Computed values

We ran binary-encounter-Bethe (BEB) theory on Hartree-Fock orbitals with an ωB97M-V threshold on gaseous GaMe3(NMe3) (name: trimethyl(trimethylamine)gallium) (remark: this method missed its lab check) and found that its peak total electron-impact ionization cross section is 22.7 Å². When gaseous HiPr-fmd (name: N,N'-diisopropylformamidine) is calculated with binary-encounter-Bethe (BEB) theory on G0W0 levels//ωB97X-D3(BJ) (remark: this method missed its lab check), the peak total electron-impact ionization cross section is 24.9 Å². When gaseous PEt (name: ethylphosphorus) is calculated with binary-encounter-Bethe (BEB) theory on G0W0 levels//ωB97X-D3(BJ) (remark: this method missed its lab check), the peak total electron-impact ionization cross section is 10.0 Å². When gaseous PH2(SH) (name: (sulfanyl)phosphine) is calculated with binary-encounter-Bethe (BEB) theory on Hartree-Fock orbitals with an ωB97M-V threshold (remark: this method missed its lab check), the peak total electron-impact ionization cross section is 8.47 Å². When gaseous AlCl2Br (name: bromodichloroaluminium) is calculated with binary-encounter-Bethe (BEB) theory on G0W0 levels//ωB97X-D3(BJ) (remark: this method missed its lab check), the peak total electron-impact ionization cross section is 13.2 Å². When gaseous SiF3(OPh) (name: trifluoro(phenoxy)silane) is calculated with binary-encounter-Bethe (BEB) theory on Hartree-Fock orbitals with an ωB97M-V threshold (remark: this method missed its lab check), the peak total electron-impact ionization cross section is 17.2 Å². We ran binary-encounter-Bethe (BEB) theory on Hartree-Fock orbitals with an ωB97M-V threshold on gaseous AsCl2(hmds) (name: (bis(trimethylsilyl)amino)dichloroarsine) (remark: this method missed its lab check) and found that its peak total electron-impact ionization cross section is 34.0 Å². When gaseous FeCl2(CO)4 (name: tetracarbonyldichloroiron) is calculated with binary-encounter-Bethe (BEB) theory on G0W0 levels//ωB97X-D3(BJ) (remark: not checked against measurements), the peak total electron-impact ionization cross section is 21.9 Å² and the electron energy at the peak of the ionization cross section is 88 eV. We ran binary-encounter-Bethe (BEB) theory on G0W0 levels//ωB97X-D3(BJ) on gaseous GaCl3(NHMe2) (name: trichloro(dimethylamine)gallium) (remark: this method missed its lab check) and found that its peak total electron-impact ionization cross section is 20.9 Å². We ran binary-encounter-Bethe (BEB) theory on G0W0 levels//ωB97X-D3(BJ) on gaseous HfHCl2 (name: dichlorohydridohafnium) (remark: not checked against measurements) and found that its peak total electron-impact ionization cross section is 12.0 Å² and its electron energy at the peak of the ionization cross section is 65 eV. We ran binary-encounter-Bethe (BEB) theory on Hartree-Fock orbitals with an ωB97M-V threshold on gaseous Si(CF3) (name: (trifluoromethyl)silicon) (remark: this method missed its lab check) and found that its peak total electron-impact ionization cross section is 7.38 Å². When gaseous Ta(OEt)3 (name: triethoxotantalum) is calculated with binary-encounter-Bethe (BEB) theory on G0W0 levels//ωB97X-D3(BJ) (remark: not checked against measurements), the peak total electron-impact ionization cross section is 29.8 Å² and the electron energy at the peak of the ionization cross section is 73 eV. When gaseous SiH2(tBu) (name: (tert-butyl)dihydridosilicon) is calculated with binary-encounter-Bethe (BEB) theory on Hartree-Fock orbitals with an ωB97M-V threshold (remark: this method missed its lab check), the peak total electron-impact ionization cross section is 14.8 Å². When gaseous GaCl(NMe2)2 (name: chlorobis(dimethylamido)gallium) is calculated with binary-encounter-Bethe (BEB) theory on G0W0 levels//ωB97X-D3(BJ) (remark: this method missed its lab check), the peak total electron-impact ionization cross section is 23.2 Å². We ran binary-encounter-Bethe (BEB) theory on Hartree-Fock orbitals with an ωB97M-V threshold on gaseous In(OEt)3 (name: triethoxoindium) (remark: this method missed its lab check) and found that its peak total electron-impact ionization cross section is 24.9 Å². When gaseous InEtCl2 (name: dichloro(ethyl)indium) is calculated with binary-encounter-Bethe (BEB) theory on Hartree-Fock orbitals with an ωB97M-V threshold (remark: this method missed its lab check), the peak total electron-impact ionization cross section is 15.1 Å².